Calculated properties

platinum dialuminide (PtAl₂) in Fm3̄m, yttrium impurity atoms dissolved, chemical potentials bounded by the elemental phases or spontaneous vacancy formation, competing compounds not considered; r2SCAN meta-GGA (remark: this method missed its lab check; may not be converged with the cell's size; this route is in doubt); equilibrium activation energy for diffusion by the Al vacancy mechanism, relative to its most stable site (Pt-rich limit) 1.42 eV; activation energy for Al-vacancy-mediated diffusion at equilibrium under Al-rich conditions, referenced to the most stable site 2.87 eV
NiAl in Pm-3m, dissolved La, rich limits set by the pure elements or spontaneous vacancies, ignoring other compounds; PBEsol on r2SCAN geometries (remark: the same calculation in r2SCAN missed its lab check; this route is in doubt); equilibrium activation energy for diffusion by the Al vacancy mechanism, relative to its most stable site (Ni-rich limit) 2.14 eV; activation energy for Al-vacancy-mediated diffusion at equilibrium under Al-rich conditions, referenced to the most stable site 3.26 eV
rhodium aluminide (RhAl) in Pm3̄m, vanadium impurity atoms dissolved, chemical potentials bounded by the elemental phases or spontaneous vacancy formation, competing compounds not considered; PBEsol on r2SCAN geometries (remark: the same calculation in r2SCAN missed its lab check); equilibrium activation energy for diffusion by the Al vacancy mechanism, relative to its most stable site (Rh-rich limit) 2.88 eV; activation energy for Al-vacancy-mediated diffusion at equilibrium under Al-rich conditions, referenced to the most stable site 6.29 eV